Formula & Symmetry & Case & Theory & Remark & Result \\
\hline
bare NiAl(110) & - & N atom (bonded to 2 C, and to Al of the surface) of intact adsorbed pyridine, coverage 1.08 per nm² & r2SCAN ΔSCF on r2SCAN+rVV10 geometries & not checked against measurements & core-level N 1s binding-energy shift (relative to N bonded to 2 C in gaseous pyridine, after adding the adsorbate-free surface's work function) -0.39 eV; initial-state part of the N 1s shift (relative to N bonded to 2 C in gaseous pyridine, after adding the adsorbate-free surface's work function) 2.83 eV; final-state (screening) part of the N 1s shift (relative to N bonded to 2 C in gaseous pyridine, after adding the adsorbate-free surface's work function) -3.22 eV \\
α-cristobalite SiO2(101) with 4.9 single silanols per nm² & - & N atom (in C12H33N4Ti; bonded to H, 2 C and Ti) of reacted Ti(NEtMe)4 (turned into C12H33N4Ti (with H from the slab, on O)), coverage 0.61 per nm² & HSE06 ΔSCF on r2SCAN+rVV10 geometries & not checked against measurements; other products may be lower & core-level N 1s binding-energy shift (relative to N bonded to 2 C and Ti in gaseous Ti(NEtMe)4) 2.53 eV \\
h-boron nitride & P6$_{3}$/mmc, hexagonal & silicon atom occupying a boron lattice site (Si$_{\mathrm{B}}$), at the measured lattice, charge +1, atom: N with 2 B at 1.44 Å and 1 Si at 1.66 Å, 1.7 Å from the defect & r2SCAN ΔSCF & such values missed their lab check & core-level N 1s binding-energy shift (relative to the perfect crystal) 0.85 eV; initial-state part of the N 1s shift (relative to the perfect crystal) 0.87 eV; final-state (screening) part of the N 1s shift (relative to the perfect crystal) -0.02 eV \\
Si3N4 on Si(111) & - & N atom (bonded to 3 Si at 1.67 to 1.74 Å; 4.0 Å into the amorphous Si3N4 from the interface) in a stack & PBEsol ΔSCF on HSE06 geometries & atoms' shifts narrowly missed their lab check; one small model of the interface & core-level N 1s binding-energy shift (relative to the mean line inside the amorphous Si3N4) -0.41 eV; initial-state part of the N 1s shift (relative to the mean line inside the amorphous Si3N4) -0.48 eV; final-state (screening) part of the N 1s shift (relative to the mean line inside the amorphous Si3N4) 0.07 eV \\